Compound & Case & Theory & Remark & Mean Br-C ICOHP for added Br bonded to 1 C [eV] & ⟨ICOBI⟩(Br–C), added Br, CN_C = 1 \\
\hline
diamond(100)-(2×1), with one H on each dimer atom, after replacing 4.0 H per nm² by Br & A = 1.01 nm² per surface cell & r2SCAN+rVV10 & from a provisional projection & -6.20 & 0.91 \\